| crystal | space group | case | observed | method | remark | result |
|---|---|---|---|---|---|---|
| SnGeBi4Se8 | - | bismuth-site lead (Pb_Bi) (site 3 of 4) in a sheet, 12.5% Pb-doped | - | HSE03 | doubtful | electron work function 5.9 eV |
| Pb2TeS | R-3m, #166 | - | - | GGA-PBEsol | - | average volume per atom 29 Å3/atom |
| ZrHfO4 | I41/a, #88 | neutral hafnium monovacancy (V_Hf), 24 atoms/cell | - | GGA-PBEsol | doubtful | largest local magnetic moment (spin contribution) 0.600 μB |
| ZnCdTe2 | Pmn21, #31 | - | - | r²SCAN | - | heat of formation -0.5 eV atom⁻¹ |
| Al2SeS | - | selenium-site arsenic (As_Se) in a sheet, 1 out of 9 | - | DFT-LDA | - | largest local magnetic moment (spin contribution) 0.183 μB |
| PtLi2Sb | F-43m, #216 | (110) surface, film 13.5 angstroms in thickness | - | r²SCAN | - | surface energy γ 0.7 J/m2 |
| ScYCl6 | R3, #146 | sheet, 1-layer slab | - | PBE+D3(BJ) | - | energy of cleavage 0.2 J/m2 |
| GaLiS2 | Pna21, #33 | (100) surface, film 13.1 angstroms in thickness | - | GGA-PBEsol | - | surface energy γ 0.6 J/m2 |
| AlGa3As3Sb | Pmm2, #25 | - | - | PET-OMat-S (machine-learned potential) | - | average volume per atom 25 Å3/atom |
| HCdOCl | P63mc | F substituting for O, 1 in 8 | - | r2SCAN+D4 | - | calculated maximum bandgap in the neighbourhood of the Fermi energy 2.814 eV; calculated electronic gap between occupied and empty levels 0.000 eV |
| WGeSi | I4mm, #107 | - | - | GGA-PBE | - | a 3.287 angstrom; c 8.080 angstrom; mass density 10.82 g cm⁻³; mean nearest-neighbour (NN) spacing 2.646 angstrom; mean interatomic distance between germanium and its 10 nearest neighbouring atoms 2.695 angstrom |
| GaInS2 | R3m, #160 | sheet, 1-layer slab | - | optB88-vdW | - | calculated Eg^dir 2.062 eV |
| tetragonal FeZr2 | - | (101) surface, film 4.2 angstroms in thickness | - | GGA-PBEsol | - | electron work function 3.7 eV |
| Al2PAs | R3m, #160 | (11-20) surface, film 17.8 angstroms in thickness | - | DFT-LDA | doubtful: it includes the strain energy of another functional's geometry | surface energy γ 1.0 J/m2 |
| TaTiO4 | I41md, #109 | (110) surface, film 9.5 angstroms in thickness | - | GGA-PBEsol | - | mean nearest-neighbour (NN) spacing 1.900 angstrom; film thickness t from the outermost nuclear positions 9.027 angstrom; shortest interatomic distance 1.820 angstrom |
| MoW3SSe7 | P3m1, #156 | neutral tungsten monovacancy (V_W) (site 2 of 3), 36 atoms/cell | - | GGA-PBEsol | doubtful | total magnetization of the cell 0.179 μB; largest local magnetic moment (spin contribution) 0.025 μB |
| PtK2F6 | P-3, #147 | neutral potassium monovacancy (V_K), 27 atoms/cell | - | WC | - | total magnetization of the cell 1 μB; largest local magnetic moment (spin contribution) 0.164 μB |
| PtPd2 | I4/mmm | (001) surface, 17.8 Å film | - | WC | - | calculated VBM–CBM gap 0.0 eV |
| Cd4S3Se | P-43m, #215 | neutral selenium monovacancy (V_Se), relative to the pure elements, supercell of 32 atoms | - | PBE+D3(BJ) | doubtful: it includes the strain energy of another functional's geometry | formation energy E_f 2.9 eV |
| NiCoGeSi | P21, #4 | (100) surface, film 4.6 angstroms in thickness | - | SevenNet-l3i5 (machine-learned potential) | - | surface energy γ 0.8 J/m2 |
| Ba2Si | Fm-3m, #225 | - | - | GGA-PBEsol | - | average volume per atom 41 Å3/atom |
| chalcopyrite NaPN2 | I-42d, #122 | phosphorus-site germanium (Ge_P), 1 out of 8 | - | GGA-PBEsol | - | total magnetization of the cell 0.927 μB; largest local magnetic moment (spin contribution) 0.057 μB |
| CrSr3N3 | P63/m, #176 | (0001) surface, film 13.1 angstroms in thickness | - | GGA-PBE | doubtful | density of states N(E) averaged over approximately EF ± 0.2 eV 0.222 states/eV per atom |
| WHfCN | P3m1, #156 | neutral nitrogen monovacancy (V_N), 36 atoms/cell | - | GGA-PBE | - | density of states N(E) averaged over approximately EF ± 0.4 eV 0.405 states/eV per atom |
| cassiterite (SnO2) | - | neutral hydrogen interstitial (H_i), in the oxygen-rich limit, using a cell of 24 atoms | - | GGA-PBE | doubtful: it includes the strain energy of another functional's geometry | formation energy E_f 0.8 eV |
| α-Ga2O3 | R-3c, #167 | (0001) surface, film 9.0 angstroms in thickness | - | rev-vdW-DF2 | - | ionization potential (IP) 7.0 eV |
| Ni2CeGe2 | I4/mmm, #139 | (100) surface, film 6.1 angstroms in thickness | - | MACE-MPA-0 (machine-learned potential) | - | surface energy γ 1.3 J/m2 |
| orthorhombic NiSi | Pnma, #62 | (001) surface, film 11.3 angstroms in thickness | NiSi (Pnma): work function = 4.82 eV | RPBE | - | electron work function 4.2 eV |
| Ga4P2NAs | Pm, #6 | - | - | GGA-PBE | - | density of states N(E) averaged over approximately EF ± 0.4 eV 0.028 states/eV per atom; energy relative to the composition-weighted average of Ga4P3As and Ga4N3As in their Pmm2 forms 68.44 meV per atom |
| Zn3Mg2S5 | R3m, #160 | magnesium-site indium (In_Mg) (site 2 of 2), 1 out of 8 | - | r²SCAN | - | energy of substitution 3.2 eV |
| CdAg2Mg | Fm-3m, #225 | - | - | r2SCAN+rVV10 | - | density of states N(E) averaged over approximately EF ± 0.4 eV 0.265 states/eV per atom |
| Li2CuS2 | P-4m2 | under -1.5% of biaxial strain in the (001) plane (on the ordered crystal's own axes) | - | PBE+D3(BJ) | - | density of states N(E) averaged over approximately EF ± 0.4 eV 0.482 states/eV per atom |